DFT results

With r2SCAN+D3(BJ), we obtain for Ca₃Al₂O₆ (space group I4/mmm) a lowest Γ-point phonon frequency excluding acoustic modes (imaginary reported as negative) of 131.9 cm-1, a mean high-frequency relative permittivity of 3.381, a polarization-averaged long-wavelength refractive index of 1.839 and a ne − no of 0.029. In the lab, Ca3Al2O6 (cubic, Pa-3) shows a refractive index of 1.71 (at 589 nm, light microscopy).

With SevenNet-0 (machine-learned potential), we obtain for ZnCdS2 (space group P4/mmm) a mean atomic volume of 19 Å³/atom.

Calculations on MgCdSeTe (space group R3m) with MS0 yield an effective mass of electrons of 0.15 m0.

With HSE06+D3(BJ), we obtain for Lu2PbBr2 (space group R-3m) an enthalpy of formation of -1.4 eV/atom.

Calculations on Co₃Ag₂Ru₃ (space group P3m1) (on the lattice of Co3Ag2Cu3) with PBEsol (remark: doubtful) yield a theoretical energy gap of 0.0 eV.

Calculations on NaMgLa₂ (space group Pmm2) with HSE06 yield a D(E) averaged from about 0.2 eV below to about 0.2 eV above EF of 0.747 states/eV per atom and a mean carrier speed at the Fermi energy of 4.285 10⁵ m/s.

Calculations on Rb₂K₂CdBi₂ (space group R-3m) with PET-OMat-S (machine-learned potential) yield a lowest Γ-point phonon frequency excluding acoustic modes (imaginary reported as negative) of 21.31 cm-1.

With LDA, we obtain for Ti₂MoPd₃Ge₃ (space group Amm2) a theoretical energy gap of 0.0 eV.